DFT results

* Mn-Ag-Sn compound MnAg₂Sn (Fm3̄m): revPBE+SOC density of states within about 0.2 eV of the Fermi level 0.338 states/eV per atom, mean Fermi velocity 6.837 10⁵ m/s, largest spin moment on one atom 3.981 μB